{"formula": "amorphous In-Zn oxide (In:Zn = 1:5)", "case": "O atom (neighbours Zn at 1.98 Å (which has 4 O), Zn at 2.05 Å (4 O), Zn at 2.05 Å (4 O), In at 2.22 Å (5 O); 2.46 Å from the defect) at an O vacancy (charge +2; the missing O was bonded to 1 In and 3 Zn; nearest metals Zn at 2.2 Å, In at 2.3 Å, Zn at 2.3 Å, Zn at 2.5 Å and Zn at 3.3 Å)", "xc": "HSE06 on r2SCAN geometries", "remark": "such values missed their lab check; a learned potential made the glass", "C_Q (e²qQ/h) of ¹⁷O [MHz]": -1.40, "quadrupolar asymmetry parameter ηQ": 0.61}
{"formula": "α-aluminum oxide", "case": "Mo incorporated on the Al sublattice, charge +1, spin 1, about C1 symmetry, nucleus: Al with 6 O at 1.82 to 2.01 Å, 2.87 Å from the atom with the most spin", "xc": "DD-PBE0 on HSE06 geometries", "remark": "the isotropic part lacks core polarization", "²⁷Al isotropic hyperfine coupling constant [MHz]": 5.63, "²⁷Al dipolar hyperfine coupling b (A∥ = a_iso + 2b) [MHz]": 0.81}
{"formula": "an O vacancy near the interface of monoclinic HfO2(001) on amorphous SiO2", "case": "2.6 Å into the monoclinic HfO2 from interface 2, total charge +1, reaction: H in the O vacancy → the vacancy + H on a nearby anion", "xc": "r²SCAN", "remark": "one path at one site in one model; not checked against measurements", "forward barrier height [eV]": 3.47, "reverse reaction barrier [eV]": 0.35, "EFS − EIS [eV]": 3.12}
{"formula": "amorphous HfO2 surface at a coverage of 6.7 OH per nm²", "case": "Zr atom (in C6H18N3Zr; bonded to 3 N, and to 3 O of the surface) of the adsorbed product of the step O-H* + Zr(NMe2)4 → O-Zr(NMe2)3* + HNMe2, coverage 0.84 per nm²", "xc": "r2SCAN ΔSCF on r2SCAN+rVV10 geometries", "remark": "its lab check passed, but had no case like this; one small patch, and a learned potential made the glass; its calibration, in a metal, may not carry over; the product may have lower forms; less sure for a transition metal in a compound", "EB(Zr 3d5/2) (adsorbate-free surface E_vac = 0, calibrated to one experimental line) [eV]": 184.93}
{"formula": "N2H4* → NH2NH* + H* on Ir(111) with 1.9 hfac ligands per nm² preadsorbed", "case": "1.61 nm² cell, hfac: hexafluoroacetylacetonate", "xc": "rev-vdW-DF2", "remark": "not checked against measurements", "surface reaction energy ΔE, each adsorbate in its own cell [eV]": 0.09}
{"formula": "gas-phase protolysis NiCp2 + PH3 → Ni(PH2)Cp + CpH", "xc": "ωB97X-D3(BJ)", "new H–C bond length in the second product [Å]": 1.11, "MBO of the newly formed H–C bond in product 2": 0.92}
{"formula": "amorphous In-Ga-Zn-O (In:Ga:Zn = 3:1:2)", "case": "O atom (neighbours Ga at 1.99 Å (which has 5 O), Ga at 2.02 Å (5 O), Zn at 2.12 Å (4 O), In at 2.25 Å (6 O)), defect-free, quenched sample 7, 1 eV broadening, energy scale calibrated to ZnO's measured peak", "xc": "LAK with a full core hole on r2SCAN geometries", "remark": "not checked against measurements; a learned potential made the glass", "O K-edge XAS peak cross-section (1st of 3 peaks) [Mb]": 1.09, "O K-edge XAS peak cross-section (peak 2 of 3) [Mb]": 0.62, "O K-edge NEXAFS cross section at the 3rd of 3 maxima [Mb]": 0.49}
{"formula": "4H-silicon carbide", "sg": "P63mc", "case": "complex formed by Sc incorporated on the Si sublattice and the H interstitial, on the quasi-cubic site of Si, net spin 1 μB at charge -1 and 0 μB at charge -2, in a metastable form at charge -1", "xc": "HSE06 + one-dimensional multiphonon theory", "remark": "one charge is never the lowest (negative U); such values missed their lab check badly, and real capture can be far faster", "direct multiphonon electron capture cross-section at 300 K, charge state -1 [cm²]": 3.5e-20, "direct multiphonon electron capture cross-section at 150 K, charge state -1 [cm²]": 2.7e-21, "direct multiphonon electron capture cross-section at 450 K, charge state -1 [cm²]": 2.3e-19, "electron trapping coefficient at 300 K via direct multiphonon emission, trap charge state -1 prior to capture [cm³/s]": 6.9e-13, "thermal activation energy of σn near 300 K, electron capture at q = -1 [eV]": 0.11}
{"formula": "Hf_Si substitutional defect near the interface of Hf0.5Zr0.5O2(100) in its orthorhombic phase on amorphous SiO2", "case": "1.0 Å into the amorphous SiO2 from interface 2, at a site bonded to 5 O", "xc": "HISS", "remark": "one site in one model; a metastable level in HSE06; involves a charge at which the stack's own anions bond to each other; the same calculation in HSE06 missed its lab check", "(+2/+1) charge transition level above the VBM of orthorhombic Hf0.5Zr0.5O2 [eV]": 2.60}
{"formula": "LaCl3(10-10)", "case": "reaction La(C2H5)2* + Cl* → La vacancy + LaCl(C2H5)2(g) at a top La atom (originally bonded to 8 Cl), 1.96 nm² cell", "xc": "RPBE//r2SCAN+rVV10", "remark": "not checked against measurements", "E_des of the etch product [eV]": 1.48}
{"formula": "GaN(0001), with OH on three in four of the top Ga atoms and H2O on the rest, after adsorbing 3.8 HCl per nm²", "case": "reaction HCl(g) → HCl(surface, split or whole), 1.05 nm² cell", "xc": "RPBE//r2SCAN+rVV10", "remark": "not checked against measurements; a rebuilt layer, which a real surface needn't reach; the polar slab has an unscreened field; the starting surface has a lower form", "average reaction energy from zero to this coverage [eV]": -1.17, "average ΔE of reaction over the coverage range from 1.9 per nm² to the present coverage [eV]": -0.76}
{"formula": "bare Ge(100), with buckled dimers (p(2×2))", "case": "Mo atom (in MoO2; bonded to 2 O, and to 2 Ge of the surface) of the adsorbed product of the step MoO2Cl* → MoO2* + Cl* (earlier: MoO2Cl2 dissociates at its bond to Cl), coverage 0.78 per nm²", "xc": "r2SCAN on r2SCAN+rVV10 geometries", "remark": "the product may have lower forms", "ground-state Bader charge of Mo [e]": 1.50}
{"formula": "GaAs (F-43m) with Sc on 3.12% of the Ga sites (6.9×10²⁰ cm⁻³)", "case": "periodic array of neutral dopants, at the undoped r2SCAN lattice, no spin-orbit coupling", "xc": "TASK on r2SCAN geometries", "remark": "the same calculation in HSE06 missed its lab check", "calculated dopant-induced band-gap change ΔEg between host-derived band edges [eV]": 0.106}
{"formula": "MgO (magnesia)", "sg": "Fm-3m", "case": "Re incorporated on the Mg sublattice, net spin 1 μB at charge 0 and 0 μB at charge -1", "xc": "HISS", "remark": "the carrier changes its orbital on the way; such barriers missed their lab check, and real ones can be far lower", "classical electron capture barrier at charge 0 from the configuration coordinate diagram [eV]": 0.01, "Marcus barrier for conduction-band electron capture by the 0 charge state [eV]": 0.01}
{"formula": "O vacancy near the a-Al2O3/ZnO(11-20) interface", "case": "1.7 Å into the amorphous Al2O3 from interface 1, total charge +2, reaction: H in the O vacancy + H on a nearby anion → the vacancy + H2", "xc": "HISS", "remark": "one path at one site in one model; not checked against measurements", "forward barrier height [eV]": 0.58, "reverse reaction barrier [eV]": 0.57, "EFS − EIS [eV]": 0.01}
{"formula": "amorphous In-Ga-Zn-O (In:Ga:Zn = 4:1:1)", "case": "O atom (bonded to 4 In; 3.92 Å from the defect) at an O vacancy with one H 3.7 Å away (charge -1; as H on metal; the missing O was bonded to 4 In; the metals nearest to the vacant site are Ga at 1.7 Å, In at 1.7 Å, In at 1.8 Å, In at 3.2 Å and Zn at 3.6 Å)", "xc": "r²SCAN", "remark": "such values missed their lab check; a learned potential made the glass; it may ionize in a larger cell; metals trap two of the electrons, and in HSE06 such forms are almost never as stable as charge +1", "C_Q (e²qQ/h) of ¹⁷O [MHz]": -2.48, "quadrupolar asymmetry parameter ηQ": 0.50}